First-principles data

crystal	symmetry	functional	remark	result
vertical PtS2/BiI3 heterostructure of monolayers	-	r2SCAN+rVV10 with HSE06 band edges	-	conduction band discontinuity ΔE_c (positive if higher in PtS2) 0.421 eV
SrHg (100) [Pm-3m] on MgAl2Se4 (0001) [R-3m], coincidence cell 2	-	r2SCAN+rVV10	-	shortest film–substrate distance 3.20 angstrom; dipole-induced potential shift at the interface -0.215 eV
Nb4O5 (100) [P42/nmc]/RuSi (110) [P213] contact	-	r2SCAN+rVV10 with HSE06 band edges	this method failed a lab check: a barrier's change between two metals on one substrate	barrier height Φ_Bn 0.447 eV; barrier height Φ_Bp 0.249 eV
GaAs (111)B [F-43m] on InP (111)A [F-43m], coincidence cell 3	-	r2SCAN+rVV10	-	work of separation 2.03 J/m²; shortest film–substrate distance 2.42 angstrom; dipole-induced potential shift at the interface 0.568 eV
P-3m1 Pr2O2S(0001) on P63/mmc WSe2(0001)	-	r2SCAN+rVV10 with HSE06 band edges	4f levels left out	valence band discontinuity ΔE_v (positive if higher in Pr2O2S) -0.757 eV; conduction band discontinuity ΔE_c (positive if higher in Pr2O2S) 1.70 eV
β-Al1.25Ga0.75O3/β-AlGaO3 on β-Ga2O3(010)	-	a dielectric-dependent hybrid + spin-orbit coupling	this method failed a lab check: barrier for holes	valence band discontinuity ΔE_v (positive if higher in β-Al1.25Ga0.75O3) -0.0647 eV
NdSF (001) [P4/nmm]/BaSnO3 (100) [Pm-3m] heterointerface	-	r2SCAN+rVV10 with HSE06 band edges	4f levels left out	valence band discontinuity ΔE_v (positive if higher in NdSF) 0.622 eV; conduction band discontinuity ΔE_c (positive if higher in NdSF) 0.0914 eV
GaN covered by Si0.9Al0.1O1.95	-	r2SCAN	a learned potential made the glass	insulator density 2.26 g/cm^3; relative permittivity of the insulating film at optical frequencies 2.16
Ag (110) [Fm-3m] on Li2AgSb (110) [F-43m], coincidence cell 2	-	r2SCAN+rVV10	-	shortest film–substrate distance 2.57 angstrom; dipole-induced potential shift at the interface 0.203 eV
Nb3Te	#223	r2SCAN	-	calculated density 9.22 g/cm^3; energy above the lowest-energy combination of other phases 29 meV per atom; cohesive energy 5.62 eV per atom; total DOS at the Fermi energy 0.51 per eV per atom
Sc3InN (100) [Pm-3m] on Cu2CdSnTe4 (001) [I-42m]	-	r2SCAN+rVV10	-	shortest film–substrate distance 2.06 angstrom; dipole-induced potential shift at the interface -1.48 eV
In (101) [I4/mmm] on Pt2Si (112) [I4/mmm]	-	r2SCAN+rVV10	-	work of separation 2.09 J/m²; shortest film–substrate distance 2.78 angstrom; V_CPD -1.33 eV
ThNiSn (110) [F-43m]/ZnF2 (100) [P42/mnm] heterointerface	-	r2SCAN+rVV10 with HSE06 band edges	-	valence band discontinuity ΔE_v (positive if higher in ThNiSn) 4.96 eV; conduction band discontinuity ΔE_c (positive if higher in ThNiSn) -0.962 eV
NiGe (001) [Pnma] on Nb3Au (100) [Pm-3n]	-	r2SCAN+rVV10	-	work of separation 3.86 J/m²; shortest film–substrate distance 2.52 angstrom; V_CPD 0.712 eV
Fm-3m Al(110) on P4/nmm LaCuOSe(100), fit 4	-	r2SCAN+rVV10	this method failed a lab check: work of separation	work of separation 1.61 J/m²
CoSi2 (110) [Fm-3m] on AlN (11-20) [P63mc]	-	r2SCAN+rVV10	-	shortest film–substrate distance 1.82 angstrom; dipole-induced potential shift at the interface 1.29 eV
Ag2BaGeS4 (001) [I-42m]/PbSe (100) [Fm-3m] heterointerface	-	r2SCAN+rVV10 with HSE06 band edges	-	valence band discontinuity ΔE_v (positive if higher in Ag2BaGeS4) -0.458 eV; conduction band discontinuity ΔE_c (positive if higher in Ag2BaGeS4) 0.857 eV
Pnma Ni2Si(100) on C2/c Y2SiO5(20-1)	-	r2SCAN+rVV10	this method failed a lab check: work of separation	work of separation 1.16 J/m²
YIr2 (110) [Fd-3m] on InP (110) [F-43m]	-	r2SCAN+rVV10	this method failed a lab check: work of separation	work of separation 2.68 J/m²
V3Bi/ZrO2 interface	-	r2SCAN	a learned potential made the glass	vacuum work function of the separated metal slab 4.07 eV; work per unit area to separate the interface without relaxation 0.690 J/m²
Bi2Te3 (0001) [R-3m] on CeO2 (111) [Fm-3m]	-	r2SCAN+rVV10	-	work of separation 0.309 J/m²; shortest film–substrate distance 3.11 angstrom; dipole-induced potential shift at the interface -0.0755 eV
Sc4C2S	#63	r2SCAN	-	relative mass increase Δm/m_0 for the first Al uptake step 4.0 %
Rb2PbCl6 (110) [Fm-3m]/ZnSe (110) [F-43m] heterointerface	-	r2SCAN+rVV10 with HSE06 band edges	-	valence band discontinuity ΔE_v (positive if higher in Rb2PbCl6) -1.54 eV; conduction band discontinuity ΔE_c (positive if higher in Rb2PbCl6) -1.61 eV
VB (010) [Cmcm] on Ta3S2 (010) [Aem2]	-	r2SCAN+rVV10	-	work of separation 2.06 J/m²; shortest film–substrate distance 2.26 angstrom; V_CPD -0.672 eV
P63/mmc Er(0001) on P63/mmc SrCuAs(10-10)	-	r2SCAN+rVV10	-	shortest film–substrate distance 2.55 angstrom; dipole-induced potential shift at the interface -0.0824 eV
Sb (01-15) [R-3m] on CaIr2P2 (10-10) [P3221]	-	r2SCAN+rVV10	-	shortest film–substrate distance 2.65 angstrom; dipole-induced potential shift at the interface 0.782 eV
P21/m Pt6Si5(001) on I41/amd NbBO4(100)	-	r2SCAN+rVV10 with HSE06 band edges	this method failed a lab check: a barrier's change between two metals on one substrate	barrier height Φ_Bn 0.478 eV; barrier height Φ_Bp 3.82 eV
Pnma Sb2Se3(100) on P42/mnm SnO2(100)	-	r2SCAN+rVV10 with HSE06 band edges	-	valence band discontinuity ΔE_v (positive if higher in Sb2Se3) 2.76 eV; conduction band discontinuity ΔE_c (positive if higher in Sb2Se3) 1.25 eV
Fm-3m Pt(111) on P63/mmc Tm(0001), fit 2	-	r2SCAN+rVV10	-	work of separation 5.45 J/m²; shortest film–substrate distance 2.60 angstrom; V_CPD 2.31 eV
InSe (0001) [P63/mmc] on PbBrF (001) [P4/nmm]	-	r2SCAN+rVV10	-	work of separation 0.181 J/m²; shortest film–substrate distance 3.62 angstrom; dipole-induced potential shift at the interface -0.000794 eV
Fe3C (110) [Pnma]/RbYS2 (10-14) [R-3m] contact	-	r2SCAN+rVV10 with HSE06 band edges	this method failed a lab check: a barrier's change between two metals on one substrate	barrier height Φ_Bn 0.945 eV; barrier height Φ_Bp 2.28 eV
Co (0001)–WSe2 monolayer interface	-	r2SCAN+rVV10	-	energy per unit area to separate the interface into unrelaxed slabs 1.02 J/m²; vertical separation d_z at the interface 2.44 angstrom; contact work function 5.02 eV; vacuum level change (sheet-covered minus bare surface) -0.825 eV